Simulation summary

We ran PBEsol on ordered SrS₀.₇₅Se₀.₂₅ [Pm3̄m] and found that its static dielectric constant is 11.8.

We ran PBEsol on BaGeAs₂O₈ [C2/m] (-1% biaxial strain parallel to (001)) and found that its static dielectric constant is 11.6.

We ran r2SCAN on NaNbS₃ [R3̄] and found that its static dielectric constant is 22.2.

We ran r2SCAN on Cs2HgClBr3 [Immm] and found that its static dielectric constant is 10.1.